Computed values

When a wurtzite-type Ga0.67Sc0.33N(0001) capacitor with Ti-terminated TiC(111) electrodes at zero bias (8 cation planes thick, ordered alloy with zigzag chains of the rarer cation, rock-salt TiC strained to fit the film, single domain, at the interface that the polarization points away from) is calculated with r²SCAN+rVV10 (remark: not checked against measurements; the electrode is strained by up to 6.3%; an interface reacted), the surface density of contacts between the film's N and the electrode's Ti is 31.7 per nm², the minimum d(N–Ti) across the interface (film N, electrode Ti) is 2.03 Å, the average N(film)–Ti(electrode) contact distance is 2.11 Å, the surface density of contacts between the film's Ga and the electrode's Ti is 14.1 per nm², the minimum d(Ga–Ti) across the interface (film Ga, electrode Ti) is 2.53 Å and the average Ga(film)–Ti(electrode) contact distance is 2.82 Å.